{"compound": "LaIn2S4", "space_group": "Cmmm", "method": "r2SCAN-L", "calculated Eg [eV]": 0.00}